{"compound": "bare Cu(100) slab", "system": "surface Cu atom (bonded to 8 Cu, and to Cl and Mo of the adsorbate; level with the adsorbate-free surface's top heavy atom) beside intact adsorbed MoO2Cl2, surface concentration Γ = 0.99 nm⁻²", "method": "RPBE ΔSCF on r²SCAN+rVV10 geometries", "remark": "its lab check passed, but had no case like this; at best metastable, as a reacted form is lower", "Cu 2p3/2 core-level binding energy relative to E_F (calibrated against one experimental peak) [eV]": 932.75, "ΔBE(Cu 2p3/2) vs. the substrate peak [eV]": -0.06}
{"compound": "bare Cu2O(111)", "system": "surface Cu atom (bonded to O, and to Cl of the adsorbate; 0.8 Å below the adsorbate-free surface's top heavy atom; one of 2 alike) beside reacted Si2Cl6 (split into Cl4Si2 (on Cu and O) and 2 × Cl (on Cu)), coverage 0.81 per nm²", "method": "HSE06 ΔSCF on r²SCAN+rVV10 geometries", "remark": "its lab check passed, but had no case like this; another termination may be more stable; the surface is metastable, as it has a lower form; its calibration, in a metal, may not carry over; other products may be lower; less sure for a transition metal in a compound", "E_B(Cu 2p3/2) (adsorbate-free surface E_vac = 0, calibrated to one experimental line) [eV]": 937.50}